DFT results

According to DFT-r2SCAN, Co4LaMn (space group Cmmm) has a largest atomic moment of 3.73 μB, a magnetisation of 1.23 T, a size of the spin polarisation at Fermi level of 60 % and a lead of parallel spins over the best other order of 86 meV per magnetic atom. At the DFT-r2SCAN level, FeSiW (space group Cmcm) shows a largest atomic moment of 1.68 μB, a magnetisation of 0.00 T, a size of the spin polarisation at Fermi level of 0.0 % and a lead of parallel spins over the best other order of -7 meV per magnetic atom. At the DFT-r2SCAN level, Li2BaTiO4 (space group Ama2) shows an energy of formation of -2.86 eV per atom. According to r²SCAN+rVV10, ClF4Re (space group Cm) has a calculated least direct gap of 0.99 eV. According to DFT-HSE06, AsBe2CaP (space group P3m1) has a calculated least direct gap of 2.08 eV. According to DFT-r2SCAN, Be2CoHfNi2 (space group Cmmm) has a volume of 11.1 Å³ per atom. According to r²SCANh, NaNbO6Sc2 (space group R3) has a volume of 11.8 Å³ per atom. At the DFT-PBE level, KBiO3 (space group R-3) shows a calculated least direct gap of 1.37 eV. At the DFT-HSE06 level, KOTl (space group C2/m) shows a calculated band gap of 1.84 eV. At the r²SCAN+rVV10 level, Ba2Ni5O10Br2 (space group P-1) (remark: the magnetic order is undecided) shows a net moment of 0.00 μB per atom. At the r²SCAN+U level, Cd3CoO5 (space group P4/nmm) shows a volume of 13.7 Å³ per atom. At the GW (G₀W₀@r²SCAN) level, BF4Rb (space group I41/amd) (start: r²SCAN) shows a calculated band gap of 13.07 eV.